Calculated properties

MACE-MPA-0 (machine-learned potential) predicts that the neutral Cd vacancy in Rb₂MgCdF₆ (P4/mmm, no. 123) (40-atom supercell, referenced to the pure elements) has a defect formation energy of 6.40 eV.
HSE gives the neutral Ni vacancy (next to 4 Co, 2 Cu and 6 Ni) in CoNi₄Cu₃ (P2/m, no. 10) (32-atom supercell, referenced to the pure elements) (remark: doubtful: it includes the strain energy of another functional's geometry) a defect formation energy of 0.33 eV.
r²SCAN predicts that a neutral Zn vacancy in TaCu3Zn2 (P4/mmm) (24-atom cell, from the pure elements) (remark: doubtful) has a defect formation energy of 1.63 eV.
r²SCAN predicts that the neutral Zn vacancy (site 5 of 5) in MgZn₅S₄Se₂ (P3m1, no. 156) (36-atom supercell, referenced to the pure elements) has a defect formation energy of 4.62 eV.
LDA gives neutral Se on the Sn site (next to 5 S and 1 Se) in a sheet of Sn₃S₄Se₂ (27-atom supercell, referenced to the pure elements) (remark: doubtful: it includes the strain energy of another functional's geometry) a defect formation energy of 1.98 eV.
GGA-PBEsol predicts that the neutral Al vacancy (next to 8 Cu and 4 Mn) in MnCu₄ZnAl₂ (P4/mmm, no. 123) (32-atom supercell, referenced to the pure elements) has a defect formation energy of 2.49 eV.
PET-OMat-S (machine-learned potential) gives the neutral Cr vacancy (next to 8 Cr) in VCr₃ (P4/mmm, no. 123) (supercell size: 32 atoms, chemical potential limit: Cr-rich) a defect formation energy of 3.67 eV.
rev-vdW-DF2 predicts that neutral Ge on the Hf site in C49 HfGe₂ (supercell size: 30 atoms, chemical potential limit: Hf-rich) (remark: doubtful: it includes the strain energy of another functional's geometry) has a defect formation energy of 4.11 eV.
r²SCAN predicts that a neutral Au vacancy in AgAuAl2O4 (P-6m2) (32-atom cell, from the pure elements) has a defect formation energy of 0.28 eV.
HSE predicts that a neutral Ca vacancy (next to 6 Ag and 12 Zn) in Ca2Ag5Zn5 (Pmmm) (24-atom cell, from the pure elements) (remark: doubtful: it includes the strain energy of another functional's geometry) has a defect formation energy of 2.28 eV.
SevenNet-0 (machine-learned potential) predicts that the neutral Cu vacancy in HfPd₅Cu₂ (C2/m, no. 12) (32-atom supercell, referenced to the pure elements) has a defect formation energy of 0.76 eV.
PET-OMat-S+D3(BJ) (machine-learned potential) gives a neutral Sb-on-In antisite (next to 4 As) in In2Al4As3Sb3 (P3m1) (48-atom cell, from the pure elements) a defect formation energy of 1.67 eV.